Crystal & Space group & System & Method & Remark & Magnetic moment per atom [μB/atom] & experiment \\
\hline
VSnPtTe$_{6}$ & Cm & - & LDA & - & 0.19 & - \\
Mn$_{3}$Sn & P6$_{3}$/mmc & sheared by +1.2% between the [0001] and [1$\bar{1}$00] axes & HSE06 & - & 2.64 & - \\
manganese(II) dicyanamide (MnC4N6) & P42/mnm & - & SCAN+rVV10 & not the ground state & 0.45 & - \\
oxygen (O) & P4$_{2}$/mnm & at 8 GPa & SOGGA & - & 0.99 & - \\
Hf$_{2}$Ir$_{2}$Co$_{2}$ZnIn & P$\bar{4}$m2 & - & PBEsol & - & 0.13 & - \\
Mg$_{7}$CuO$_{8}$ & R$\bar{3}$m & at 15 GPa & r2SCAN & - & 0.06 & - \\
Mn$_{2}$NbTe$_{4}$ & C2/m & - & HSE06 & - & 1.28 & - \\
CrGa & Pm$\bar{3}$m & uniaxial [111] strain of +1.6%, laterally clamped & AM05 & - & 0.00 & - \\
CoPd & P4/nmm & - & PBEsol & - & 1.03 & CoPd (phase not stated): saturation moment per atom = 1.16 μB \\
Fe$_{2}$Rh$_{8}$Zn$_{2}$SnPb$_{3}$ & I4/mmm & uniaxial [001] strain of +1.6%, laterally clamped & HSE06 & doubtful: the run may have ended in a false, metastable or unconverged electronic or spin state & 0.54 & - \\
UPd2Si2 & I4/mmm, #139 & (001) plane strained biaxially by +3.6% & LDA+SOC & - & 0.00 & - \\
Hf$_{2}$ZrVSe$_{8}$ & C2/m & - & r2SCAN+rVV10 & - & 0.10 & - \\